r2SCAN gives ZrPtSi [Pnma] a mean linear thermal expansion at 300 K in the full quasi-harmonic approximation by r2SCAN of 8.5 10⁻⁶/K and a share of the positive part of the expansion at 300 K that modes with a negative Grüneisen parameter cancel, by r2SCAN of 0.00 %.